crystal & space group & functional & result \\
\hline
strontium magnesium copper germanide SrMg$_{2}$Cu$_{2}$Ge$_{2}$ & R$\bar{3}$m, #166 & r²SCAN & plasma frequency along the a axis 4.0 eV; c-axis plasma frequency 2.8 eV \\
BaSr$_{2}$Al$_{2}$Sn$_{2}$ intermetallic & Immm, #71 & r²SCAN & ω$_{p}$ 2.2 eV; rms Fermi velocity 0.45 ×10⁶ m/s; ω$_{log}$ 14 meV; coupling-weighted RMS phonon energy 17 meV; product λ⟨ω²⟩ of electron-phonon coupling strength and mean-square phonon energy 92 meV²; phonon energy at 50% of the integrated e-ph coupling strength λ 14 meV \\
cobalt nickel silicide CoNiSi$_{4}$ & R$\bar{3}$m, #166 & r²SCAN & ω$_{p}$ 5.8 eV; rms Fermi velocity 0.99 ×10⁶ m/s; spin-summed Fermi-level DOS 0.17 per eV per atom; λ 0.22; electron–phonon transport coupling constant λ$_{tr}$ 0.21; phonon energy at which the cumulative transport electron-phonon coupling reaches half its total 36 meV \\
MnP-type MoAs & - & r²SCAN & plasma frequency along the a axis 3.4 eV; Drude plasma frequency along b 3.3 eV; c-axis plasma frequency 2.4 eV \\
HfZr$_{5}$ intermetallic & P6/mmm, #191 & r²SCAN & plasma frequency along the a axis 3.8 eV; c-axis plasma frequency 3.9 eV \\
ordered Zr$_{0.25}$Ti$_{0.75}$N & Cmmm, #65 & r²SCAN & plasma frequency along the a axis 7.3 eV; Drude plasma frequency along b 7.2 eV; c-axis plasma frequency 7.1 eV \\
MnP-type ZrTe & - & r²SCAN & ω$_{p}$ 2.0 eV; rms Fermi velocity 0.31 ×10⁶ m/s; spin-summed Fermi-level DOS 0.39 per eV per atom; λ 0.28; electron–phonon transport coupling constant λ$_{tr}$ 0.28; phonon energy at which the cumulative transport electron-phonon coupling reaches half its total 15 meV \\
MgAgAu$_{2}$ intermetallic & I4/mmm, #139 & PBEsol + spin-orbit coupling & ω$_{p}$ 8.1 eV; rms Fermi velocity 1.20 ×10⁶ m/s; ω$_{log}$ 9.6 meV; coupling-weighted RMS phonon energy 13 meV; product λ⟨ω²⟩ of electron-phonon coupling strength and mean-square phonon energy 46 meV²; phonon energy at 50% of the integrated e-ph coupling strength λ 9.0 meV \\